DFT results

Crystal; Symmetry; Method; Remark; me* [m₀]
IrCdRbCl6; #149; PBEsol; doubtful; 4.72